Calculated properties

## Cu_Si–H complex near the Si(001)/SiO$_{2}$ interface, Si side of interface 1, d = 3.6 Å
HSE06 results
remark: one site in one model; not checked against measurements
trap energy E$_{T}$ − E$_{V}$ for the 0/-1 transition, referenced to the Si valence band: 0.65 eV

## Ruddlesden-Popper Sr5Sn4O13, stress-free, space group Cmc21, the ideal Ruddlesden-Popper cell's axes a ≤ b
PBEsol on r2SCAN+rVV10 geometries results
remark: not checked against measurements
site-averaged aa component of the O Born effective charge tensor: -2.27 e
average Z*$_{bb}$(O): -2.27 e
Born effective charge along c averaged over all O ions: -2.24 e

## HfO$_{2}$($\bar{1}$11) (monoclinic, fluorinated, F coverage 18.3 nm⁻²), surface O atom (bonded to 3 Hf; 3.2 Å below the adsorbate-free surface's top heavy atom; one of 2 alike) beside intact adsorbed Ta(NMe2)5, adsorbed at an areal density of 0.76/nm²
r2SCAN ΔSCF on r2SCAN+rVV10 geometries results
remark: its lab check passed, but had no case like this; the surface is metastable, as it has a lower form; a bond of the surface opens
BE(O 1s) relative to E$_{vac}$ of the surface prior to adsorption (single-line experimental calibration): 537.60 eV
O 1s core-level shift with respect to the substrate line: -0.24 eV
O 1s initial-state shift vs. the substrate line: -0.23 eV
O 1s final-state shift vs. the substrate line: -0.01 eV

## non-crystalline SiO$_{2}$ layer over a non-crystalline InGaZnO$_{4}$ underlayer, interstitial H (charge +1; 4.1 Å into the amorphous SiO2 from the interface; nearest its centre are H at 0.0 Å, O at 1.0 Å and O at 1.5 Å) in a stack
PBEsol on HSE06 geometries results
remark: atoms' shifts narrowly missed their lab check; one small model of the interface
initial-state shift in the 1s binding energy of one oxygen atom caused by the defect centered 3.4 Å away: 0.93 eV
defect-induced initial-state O 1s binding-energy shift for one atom 3.5 Å from the defect center (lower-valued of 2 site types at that distance): 0.72 eV
initial-state O 1s core-electron binding energy shift (ΔCEBE) induced by the defect on one atom lying 3.5 Å from its centre, the higher in value of 2 classes at that radius: 0.78 eV
initial-state shift in the 1s binding energy of one oxygen atom caused by the defect centered 3.6 Å away: 0.79 eV

## Si(100)-(2×1):F with one F per dimer Si atom, one impact of a neutral 15 eV Ar atom, perpendicular impact 0.1 Å from the middle of the biggest gap between the top atoms, trajectory 1.89 Å from Si 1.2 Å under the top and 0.15 Å from Si 2.5 Å under the top, substrate T = 0 K
RPBE on r2SCAN geometries results
remark: not checked against measurements; one trajectory, not a mean
reaction energy for initial slab + free projectile → relaxed slab + outgoing species at rest: 5.14 eV

## niobium carbide (Fm$\bar{3}$m), F diffusing interstitially, between jumps F replaces a lattice C and forces it out, taken at the rate-limiting saddle for 3D migration, where F adjoins 1 C and 3 Nb and host C lies off the regular sites
r2SCAN results
energy quantum of the softest of the three localised fluorine vibrations with the host held fixed: 37 meV
F vibrational energy ħω (middle of three modes, frozen host lattice): 54 meV
ħω_max of the three F modes (fixed host): 54 meV

## alpha-quartz silica, pair made of O-site C and an interstitial K atom, charge +1, spin 1, about C1 symmetry, nucleus: Si with 4 O at 1.61 to 1.62 Å, 4.32 Å from the atom with the most spin
DD-PBE0 on HSE06 geometries results
remark: the isotropic part lacks core polarization
isotropic part of the ²⁹Si hyperfine tensor: -3.41 MHz
axial spin-dipolar term b of the ²⁹Si A-tensor (A∥ = a$_{iso}$ + 2b): -0.43 MHz

## reaction Rh(C2H4)2(acac)* → Rh(CH3C(O)CHC(CH2)O)(C2H4)2* + H* on Rh(111) precovered with 6.4 CH3 per nm², 1.57 nm² cell, acac: acetylacetonate
harmonic transition-state theory on RPBE//rev-vdW-DF2 results
remark: the barrier may be too high, as the path starts above the reactants' lowest state; may be too fast, as any rise to the separated fragments isn't counted; the reactant is unbound in this method, so this means little
log10(k$_{f}$/s⁻¹) at 200 °C: -16.9
log10(k$_{f}$/s⁻¹) at 300 °C: -12.1
log10(k$_{f}$/s⁻¹) at 400 °C: -8.7

## w-aluminum nitride, Al-site Co, RTA at 300 K, q = +1, S = 5/2, n$_{def}$ = 1×10²⁰ cm⁻³, without phonon–carrier scattering
r2SCAN + T-matrix and Boltzmann transport results
remark: this method missed its lab check on dopants that give free carriers; the defect's scattering is probably a little low; leaves out scattering by the defect's spin or reorientation
frequency below which phonons carry 50% of the heat: 3.4 THz
phonon mean free path (MFP) at which cumulative κ reaches 50% of the total: 560 nm

## hydroxyl-terminated alpha-Al$_{2}$O$_{3}$(1$\bar{1}$02) with 4.1 terminal and 4.1 bridging OH groups per square nanometer, N atom (bonded to 2 H and C, and to Al of the surface; donating 2 H bonds to O) of intact adsorbed aniline, adsorbed at an areal density of 0.82/nm²
HSE06 ΔSCF on r2SCAN+rVV10 geometries results
BE(N 1s) relative to E$_{vac}$ of the surface prior to adsorption (single-line experimental calibration): 404.60 eV

## SiFI* → SiF* + I* on Si-terminated HfSi(210) (b < c < a)
harmonic transition-state theory on optB88-vdW//rev-vdW-DF2 results
remark: the same calculation in rev-vdW-DF2 missed its lab check on barriers
log10(k$_{f}$/s⁻¹) at 200 °C: 8.5
log10(k$_{f}$/s⁻¹) at 300 °C: 9.3
log10(k$_{f}$/s⁻¹) at 400 °C: 9.8
base-10 logarithm of the per-site reverse rate constant in s⁻¹ at 300 °C and unit coverages: 8.5

## ruthenium (P6$_{3}$/mmc), ordered alloy formed by replacing 1 out of every 16 Ru atoms with Be, charge-neutral Ru$_{15}$Be cell with P$\bar{6}$m2 symmetry, under [0001] uniaxial tensile stress, remaining stresses zero
r2SCAN results
remark: run without spin, though a magnetic state lies lower at the highest stress
interatomic distance for the most elongated Ru–Ru neighbor pair under 0% tensile strain: 2.623 Å
interatomic distance for the most elongated Ru–Ru neighbor pair under 1% tensile strain: 2.638 Å
interatomic distance for the most elongated Ru–Ru neighbor pair under 2.5% tensile strain: 2.662 Å
interatomic distance for the most elongated Ru–Ru neighbor pair under 5% tensile strain: 2.707 Å
interatomic distance for the most elongated Ru–Ru neighbor pair under 7.5% tensile strain: 2.769 Å
interatomic distance for the most elongated Ru–Ru neighbor pair under 10% tensile strain: 2.889 Å

## magnesium-doped Hf$_{0.75}$Zr$_{0.25}$O$_{2}$ in the polar Pca2_1 phase, Mg on 3.12% of cation sites with compensating V_O on 1.56% of O sites, stress-free, one SQS (Hf$_{23}$Zr$_{8}$MgO$_{63}$), homogeneous switching, polar layers become spacers and spacers become polar
r2SCAN results
remark: not checked against measurements; another path to the same state is lower
polarization switching barrier: 73.7 meV per formula unit

## amorphous Na$_{2}$Si$_{2}$O$_{5}$ network, one He atom, solute at rest in its lowest-energy site in one amorphous cell, centred 2.67 Å from the nearest atom of the solute-free host, minimum solute–host separation r(He–Na) = 2.67 Å
r2SCAN+rVV10 results
remark: a learned potential made the glass
ω$_{harm}$ of the guest (highest mode, fixed host): 220 cm⁻¹
2nd highest harmonic normal-mode frequency of the gas species with the glass network fixed: 90 cm⁻¹

## cubic lanthanum oxide, interstitial Pd atom
G0W0@r2SCAN + r2SCAN relaxation energies results
remark: a lower state may be missing; the guest may have taken a host atom's site; less sure for a partly filled d or f shell; r2SCAN misplaces the host's 4f levels; a charge may not be stable; the host's gap may be too narrow; not converged with the cell's size; not checked against measurements
(2−/3−) level relative to the valence band maximum: 5.10 eV

## 4H-SiC (P63mc), F on C's site next to Si on C's site, 4H polytype, charge 0, spin 1/2, on the quasi-cubic site of C and the quasi-cubic site of C, about C1 symmetry, nucleus: Si with 3 C at 1.86 to 1.88 Å, with the most spin
DD-PBE0 on HSE06 geometries results
Voronoi spin population of the atom: 0.397 electrons

## Ni substituting for one N atom 4.8 Å below the N-terminated (10$\bar{1}$1) surface of TaN in the ε phase
r2SCAN+rVV10 on rescaled rev-vdW-DF2 geometries results
remark: the same calculation in rev-vdW-DF2 missed its lab check on pure metals
substitution energy (Ni taken from ferromagnetic solid Ni, N returned to gaseous NH3 minus 3/2 H2): 5.93 eV

## hexagonal gallium nitride, pair made of N-site F and N-site P, charge +1, spin 1/2, about C1 symmetry, nucleus: Ga with 4 N at 1.93 to 1.95 Å, 5.17 Å from the atom with the most spin
PBEsol on HSE06 geometries results
remark: this charge is never the stable one
Voronoi spin population of the atom: 0.008 electrons

## Si at the Σ13 (431)[-111] symmetric tilt grain boundary in bcc W, one solute atom per 1.02 nm²
RPBE results
remark: only its sign in r2SCAN was checked against measurements
Δ(2γ_int) per solute atom in the Rice-Wang model, solute at its most stable site on either fracture surface (negative = embrittling): -0.97 eV

## one Nb adatom at the triangular-microfaceted B step of the Ir(111) surface
transition-state theory on PBEsol with r2SCAN+rVV10's prefactor results
remark: the same calculation in r2SCAN+rVV10 missed its lab check on barriers
adatom jump rate per path on the terrace at 25 °C: 21000 s⁻¹
adatom jump rate per path on the terrace at 100 °C: 910000 s⁻¹
adatom jump rate per path on the terrace at 250 °C: 6.8e+07 s⁻¹
adatom jump rate per path on the terrace at 400 °C: 7.4e+08 s⁻¹

## reaction of adsorbed Co(tmeda)Cl$_{2}$ with adsorbed B to give adsorbed Co(tmeda)Cl and adsorbed BCl on Co(0001), tmeda: tetramethylethylenediamine
RPBE//rev-vdW-DF2 results
remark: this method puts whole depositions too far uphill; a bond is so stretched that an adsorbate may be little more than its pieces; a pose with a barely broken bond is lower
ΔE$_{r}$ (each adsorbed species calculated separately): -0.61 eV

## the gas-phase ligand exchange GeCl4 + SiF4 → GeCl3F + SiClF3
transition-state theory with Eckart tunneling on CCSD(T)//ωB97X-D3(BJ) results
remark: not checked against measurements; its basis overbinds saddles with such heavy atoms, so the barrier is probably too low
log10 k at 100 °C (high-pressure limit, k in cm³ molecule⁻¹ s⁻¹): -40.5
log10 k at 200 °C (high-pressure limit, k in cm³ molecule⁻¹ s⁻¹): -34.9
log10 k at 300 °C (high-pressure limit, k in cm³ molecule⁻¹ s⁻¹): -31.2
log10 k at 400 °C (high-pressure limit, k in cm³ molecule⁻¹ s⁻¹): -28.6

## (0001)-oriented β-Si$_{3}$N$_{4}$ with 6.0 NH$_{2}$ and 6.0 NH surface species per nm², band of the C-C stretch of CH bonded to two C (mixed with the Si-C stretch of C bonded to two C and Si; bend of CH bonded to two C; the 3rd highest in wavenumber of 3 such; one mode per cell) at the reacting site after the step N-H* + SiPh(OMe)3 → N-SiPh(OMe)2* + MeOH, simulation cell of 1.5 nm²
PBEsol results
remark: such values missed their lab check in r2SCAN+rVV10; the product may have lower forms
harmonic frequency: 1109 cm⁻¹

## Si (Fd-3m) with In on 0.781% of the Si sites (3.9×10²⁰ cm⁻³), periodic array of neutral dopants, at the undoped r2SCAN lattice, no spin-orbit coupling
TASK on r2SCAN geometries results
remark: not checked against measurements
theoretical band gap E$_{g}$ of the undoped host: 1.024 eV

## scission of surface-bound CCN into surface-bound CN and a carbon adatom on Pt(111)
harmonic transition-state theory on rev-vdW-DF2 results
remark: this method missed its lab check on barriers
log10(k$_{f}$/s⁻¹) at 200 °C: -1.5
log10(k$_{f}$/s⁻¹) at 300 °C: 1.0
log10(k$_{f}$/s⁻¹) at 400 °C: 2.8
base-10 logarithm of the per-site reverse rate constant in s⁻¹ at 300 °C and unit coverages: 3.7

## gaseous CoCl3, name: cobalt trichloride
r2SCAN-D4//ωB97X-D3(BJ) results
remark: not checked against measurements; this method's vertical and adiabatic electronic energies are in an impossible order, so at least one is poor
VIE: 10.67 eV

## TiN/o-ZrO$_{2}$/TiN stack in short circuit ((001)-oriented Pca2_1 film, Ti-terminated (111) electrodes), 8 cation planes thick, rock-salt TiN strained to fit the film, abrupt single-domain model, polarization counted from cubic fluorite, with 1/2 O added for each outermost cation at its top interface, polarized toward the top interface, planes counted from the interface that the polarization points away from
r2SCAN+rVV10 results
remark: not checked against measurements
DOS(E$_{F}$) of cation plane 1: 0.25 per eV per cation
DOS(E$_{F}$) of cation plane 2: 0.019 per eV per cation
DOS(E$_{F}$) of cation plane 3: 0.0023 per eV per cation
DOS(E$_{F}$) of cation plane 4: 0.00062 per eV per cation
DOS(E$_{F}$) of cation plane 5: 0.0025 per eV per cation
DOS(E$_{F}$) of cation plane 6: 0.030 per eV per cation

## elementary step *SiHBr$_{3}$ → *SiBr$_{3}$ + *H on tetragonal-phase MoSi$_{2}$(110) with mixed Mo/Si termination
rev-vdW-DF2 results
remark: not checked against measurements
ΔE$_{r}$ (each adsorbed species calculated separately): -0.02 eV

## amorphous InGaZnO4 (cooled at 3 K/ps), random O atom, defect-free
r2SCAN with half a core hole results
remark: such values missed their lab check; a learned potential made the glass
highest of 64 site-resolved oxygen K-edge absorption centroids (taken from 528 to 548 eV, spectra broadened by 1 eV and calibrated to the experimental ZnO peak): 539.46 eV
1σ width of the distribution of O K-edge spectral centroids over 64 absorbing sites: 0.33 eV
O K-edge XAS centroid (528–548 eV, 1 eV broadening, calibrated to the measured ZnO peak), averaged over the 8 sites bonded to 2 Ga and 1 Zn: 539.22 eV
O K-edge XAS centroid (528–548 eV, 1 eV broadening, calibrated to the measured ZnO peak), averaged over the 3 sites bonded to 1 Ga and 3 Zn: 538.80 eV
O K-edge XAS centroid (528–548 eV, 1 eV broadening, calibrated to the measured ZnO peak), averaged over the 5 sites bonded to 2 In and 1 Ga: 538.75 eV

## ScAl (Pm-3m), Fe on Al's site, rich limits set by the pure elements or spontaneous vacancies, ignoring other compounds
PBEsol on r2SCAN geometries results
remark: not checked against measurements
Fe impurity formation energy in the Sc-rich limit, referenced to bulk Fe: -0.40 eV
Fe impurity formation energy in the Al-rich limit, referenced to bulk Fe: 0.54 eV

## Ca/Si co-doped rocksalt Al$_{0.75}$Sc$_{0.25}$N with 4.17% Ca and 4.17% Si on the cation sites, fully relaxed Al$_{32}$Sc$_{12}$Si$_{2}$Ca$_{2}$N$_{48}$ supercell, one special quasi-random structure
LDA results
remark: not checked against measurements
a-axis length: 4.164 Å

## a-In–Ga–Zn–O with cation ratio In:Ga:Zn = 2:3:1, O atom (neighbours Ga at 1.88 Å (which has 4 O), In at 2.05 Å (5 O), In at 2.36 Å (7 O), In at 2.44 Å (6 O); 2.31 Å from the defect) at an O vacancy (charge +2; the missing O was bonded to 3 In and 1 Ga; nearest metals In at 2.4 Å, In at 2.4 Å, In at 2.5 Å, Ga at 2.6 Å and Ga at 2.6 Å)
LAK on r2SCAN geometries results
remark: such values missed their lab check; a learned potential made the glass; includes a lasting rearrangement of the glass
¹⁷O QCC (C_Q): -2.15 MHz
quadrupole asymmetry parameter η: 0.80